crystal; symmetry; functional; remark; formation energy [eV per atom]
Cd2Hg2ZnSe5; Cm, No. 8; rev-vdW-DF2; doubtful: it includes the strain energy of another functional's geometry; -0.40
PbPtO4; Cmmm, No. 65; DFT (r2SCAN); -; -0.79
Rb2KInIBr3; Pm; hybrid DFT (HSE06); -; -1.57
Hg2AgInSe4; I-42m, No. 121; PET-OMAD-S (machine-learned potential); -; -0.28
Cd2SeTe; Pmn21; PET-OMAD-S (machine-learned potential); -; -0.46
Li2TeI3Br3; Cm, No. 8; SCAN; doubtful: it includes the strain energy of another functional's geometry; -1.02
SrCu2In2; I4/mmm; DFT-PBEsol; -; -0.20
ZnHfO3; R3c, No. 161; SCAN+rVV10; -; -2.98
La2Rh2Sb; Immm, No. 71; hybrid DFT (HSE06); doubtful: it includes the strain energy of another functional's geometry; -1.10
Cd2HgZnSTe3; Amm2, No. 38; DFT-PBEsol; -; -0.33
CS2 (carbon disulfide); Pa-3, No. 205; r2SCAN+D3(BJ); -; 0.20
NaPbSb; P63mc; PET-MAD-S 1.6+D3(BJ) (machine-learned potential); -; -0.33
LiMgVO4; Cmcm, No. 63; DFT-PBEsol; -; -2.60
CsRbKBi; F-43m, No. 216; PBEsol+D3; -; -0.41
CrTi2SiC4; P3m1, No. 156; TM; -; 0.02
Na2BeS2; Ibam, No. 72; mBEEF; -; -1.28
V3MoSe2Te6; P3m1, No. 156; SevenNet-0 (machine-learned potential); doubtful: it includes the strain energy of another functional's geometry; -0.40
Li2CaOSe; P4/mmm; RPA@r2SCAN; -; -2.09
TiVMo2O6; R3, No. 146; vdW-DF-C09; doubtful: it includes the strain energy of another functional's geometry; -2.40
Sc4In3N7; R3m, No. 160; optB88-vdW; doubtful: it includes the strain energy of another functional's geometry; -1.14
ZrIrCuIn; F-43m, No. 216; DFT (r2SCAN); -; -0.50
Cs2MgPbSe4; I-42m; LDA+SOC; -; -0.88
Ag2HgPbS2TeSe; P1, No. 1; MACE-MPA-0 (machine-learned potential); -; -0.12
LaNbS4; I41/a; TM; -; -1.42
ScTaN2O; Ima2; WC; doubtful: it includes the strain energy of another functional's geometry; -2.17
LaIr; R-3m; hybrid DFT (HSE06); -; -0.65
VZn3; Pm-3m, No. 221; DFT-PBEsol; -; -0.07
Mg3PBr3; Pm-3m, No. 221; DFT (r2SCAN); -; -1.36
Au6TeSe6; R-3m, No. 166; hybrid DFT (HSE06); -; 0.13
SiSbSe3; R-3, No. 148; PBEsol+D3(BJ); -; -0.30
YVO4 (yttrium orthovanadate); I41/amd, No. 141; hybrid DFT (HSE06); doubtful: it includes the strain energy of another functional's geometry; -3.17
ScLiO2; R-3m, No. 166; DFT (r2SCAN); -; -3.11